Simulation summary

tetragonal intermetallic Sc<sub>3</sub>NiPd<sub>2</sub> (space group P4/mmm) by DFT (r2SCAN) → unscreened free-carrier plasma energy ħω_p 6.26 eV, lowest plasmon excitation energy 11.34 eV, plasmonic quality factor −ε<sub>1</sub>/ε<sub>2</sub> at 633 nm 0.47, solar absorptance α<sub>s</sub> (opaque) 39 %, visible light transmission (VLT) through a 10 nm film 52 %, width of the hyperbolic region 0.00 eV
rhombohedral gallium selenide (Ga<sub>7</sub>Se<sub>10</sub>) (space group R32) by hybrid DFT (HSE06) → calculated min. direct gap 2.59 eV, calculated energy gap including spin-orbit interaction 2.54 eV
Cu3TaTe3S (space group R3m) by r2SCAN+rVV10 → magnitude of C<sub>Q</sub>(Ta) 464 MHz, frequency of the uppermost Ta NQR line 99.4 MHz, EFG V<sub>zz</sub> (Te) -10.6 ×10²¹ V/m², η of the EFG at Te 0.17, EFG V<sub>zz</sub> (S) -5.40 ×10²¹ V/m², η of the EFG at S 0.00
orthorhombic barium lanthanum chromium oxide (BaLa<sub>2</sub>CrO<sub>5</sub>) (space group Immm) by r2SCAN+U → E<sub>f</sub> -3.12 eV atom⁻¹
tetragonal intermetallic ZrNbGa<sub>6</sub> (space group P4/mmm) by DFT (r2SCAN) → Ga 4p orbital occupancy per atom 2.0, normalized first moment of the occupied Ga 4p projected density of states about E<sub>F</sub> -3.92 eV
tetragonal cobalt zinc aluminum boride (Co<sub>5</sub>Zn<sub>2</sub>AlB<sub>2</sub>) (space group P4/mbm) by DFT (r2SCAN) → reflectance (λ = 450 nm) 42 %, reflectance (λ = 550 nm) 49 %, reflectance (λ = 633 nm) 52 %, reflectance (λ = 650 nm) 52 %
orthorhombic intermetallic Y<sub>6</sub>ZnIn<sub>5</sub> (space group Cmmm) by DFT (r2SCAN) → free-carrier plasma frequency 3.08 eV, rms band velocity at the Fermi level 4.53 ×10⁵ m/s, ρ<sub>0λ</sub> product 26.9 ×10⁻¹⁶ Ω m², smallest intraband plasma frequency 2.72 eV, largest principal plasma frequency 3.25 eV, resistivity × MFP along the best axis 24.6 ×10⁻¹⁶ Ω m²
tetragonal sodium neptunium tungsten oxide (NaNpW<sub>2</sub>O<sub>8</sub>) (space group I-4) by r2SCAN+U → hull distance 0.0 meV atom⁻¹, crystallographic density D<sub>x</sub> 7.73 g/cm3
tetragonal RaMn<sub>2</sub>Cm<sub>2</sub>O<sub>7</sub> (space group I4/mmm) by hybrid DFT (HSE06) → calculated band gap 0.00 eV
Sc4TeSe3 (space group Pmmm) by DFT (r2SCAN) → EFG V<sub>zz</sub> (Te) -4.19 ×10²¹ V/m², η of the EFG at Te 0.93
cubic N<sub>2</sub>O<sub>4</sub> (space group Im-3) by r2SCAN+rVV10 → magnitude of C<sub>Q</sub>(O) 11.3 MHz, frequency of the uppermost O NQR line 3.12 MHz
monoclinic strontium calcium tin sulfide (SrCaSn<sub>2</sub>S<sub>4</sub>) (space group P2/m) by r2SCAN+rVV10 → hull distance 105 meV atom⁻¹, cohesive energy (E<sub>coh</sub>) 4.33 eV atom⁻¹, crystallographic density D<sub>x</sub> 4.09 g/cm3, formation energy with SOC -1.396 eV atom⁻¹